Computed values

SiGe (space group F-43m) doped with 7.3×10²⁰ cm⁻³ O occupying 3.12% of the Ge sublattice, ordered alloy, periodic array of neutral dopants, at the undoped r2SCAN lattice, site symmetry mm2, no spin-orbit coupling / TASK on r²SCAN geometries (remark: not checked against measurements) / shift on doping of the fourth-lowest level into which the valence band edge splits 0.793 eV / spectral weight of the fourth-lowest level into which the valence band edge splits 13 %
crystalline Si3Ge (P-4m2) with 3.8×10²⁰ cm⁻³ of Tl impurities at 1.04% Si-site occupancy, ordered alloy, periodic neutral dopants, site beside 2 Si and 2 Ge, undoped r2SCAN lattice, site symmetry mm2, no SOC / LAK on r²SCAN geometries (remark: not checked against measurements; another form is close in energy, and other methods may prefer it; its carriers are neither clearly free nor bound; the valence band edge is ill-defined) / shift on doping of the fourth-lowest level into which the valence band edge splits 0.250 eV / spectral weight of the fourth-lowest level into which the valence band edge splits 31 %
Si3Ge (P-4m2) with Mn on 2.08% of the Si sites (7.5×10²⁰ cm⁻³), ordered alloy, periodic array of neutral dopants, site beside 2 Si and 2 Ge, at the undoped r2SCAN lattice, site symmetry mm2, no spin-orbit coupling / HSE06 on r²SCAN geometries (remark: not checked against measurements; another form is close in energy, and other methods may prefer it; its carriers are neither clearly free nor bound; the valence band edge is ill-defined) / shift on doping of the fourth-lowest level into which the valence band edge splits (majority spin) 0.721 eV / spectral weight of the fourth-lowest level into which the valence band edge splits (majority spin) 25 %
hydrogen-doped cubic SrTiO3 (space group Pm-3m), 4.17% O-site substitution, 2.1×10²¹ cm⁻³, neutral dopants in a periodic supercell, undoped r2SCAN lattice parameters, without SOC / LAK on r²SCAN geometries (remark: not checked against measurements) / shift on doping of the fourth-lowest level into which the valence band edge splits -0.010 eV / spectral weight of the fourth-lowest level into which the valence band edge splits 33 %